SnS2(001) in Fd-3m, No. 227 (10.3 Å film) was studied in MACE-MPA-0+D3(BJ) (machine-learned potential), where its surface energy σ equals 0.6 J m⁻².

Ni3Ga4(001) in C2/m, No. 12 (13.7 Å film) was studied in r2SCAN+rVV10, where its surface energy σ equals 1.5 J m⁻².

Within PET-OMat-S (machine-learned potential), ordered Ga0.2Al0.8Sb(100) in Imm2, No. 44 (6.5 Å film) is found to have a surface energy σ of 0.5 J m⁻².

The (11-20) surface of CdZn2SeTe2 in P3m1 (8.5 Å film) was studied in DFT-PBEsol, where its surface energy σ equals 0.2 J m⁻².

ScIn2Al3N6(10-10) in P31m, No. 157 (4.9 Å film) was studied in DFT-PBEsol, where its surface energy σ equals 1.7 J m⁻².

Within DFT-r2SCAN, CaZn2Sb2(10-11) in P-3m1, No. 164 (10.4 Å film) (remark: doubtful: it includes the strain energy of another functional's geometry) is found to have a surface energy σ of 0.4 J m⁻².

TaNb2C3(001) in I4/mmm, No. 139 (13.4 Å film) was studied in DFT-PBE (remark: doubtful: it includes the strain energy of another functional's geometry), where its surface energy σ equals 1.4 J m⁻².

ordered In0.5Al0.5P(100) in P-4m2, No. 115 (14.0 Å film) was studied in DFT (LDA) (remark: doubtful: it includes the strain energy of another functional's geometry), where its surface energy σ equals 0.9 J m⁻².

In6PN5(10-10) in P31m, No. 157 (16.4 Å film) was studied in DFT-PBEsol, where its surface energy σ equals 1.3 J m⁻².

Within DFT-PBEsol, LaCu2(10-11) in P6/mmm, No. 191 (7.9 Å film) is found to have a surface energy σ of 1.0 J m⁻².

KHg2(110) in Imma, No. 74 (6.5 Å film) was studied in DFT (LDA) (remark: doubtful: it includes the strain energy of another functional's geometry), where its surface energy σ equals 0.4 J m⁻².

Within DFT-PBE, the (0001) surface of Li3Bi in P63/mmc (17.0 Å film) is found to have a surface energy σ of 0.3 J m⁻².